First-principles data

1. amorphous SiO₂ after drying, with 1.4 free OH/nm² and exposed, strained Si centers, C atom (bonded to H, 2 C and Mg; C-C 1.42 Å, C-Mg 2.33 Å; one of 5 alike) of intact adsorbed MgCp2, coverage 0.69 × 10¹⁴ cm⁻²: r2SCAN on r2SCAN+rVV10 geometries (remark: one small patch, and a learned potential made the glass; the surface is metastable, as it has a lower form; partly dissociated, with a bond stretched by over 18%; at best metastable, as a reacted form is lower) ground-state QTAIM charge of C -0.14 e, Q_Bader of C (final state, incl. core-hole charge) -1.28 e, Bader electrons gained by the adsorbate upon core-hole creation (overestimates the charge transfer) 0.08, range of initial-state C 1s core-level shifts among like atoms (max − min) 0.08 eV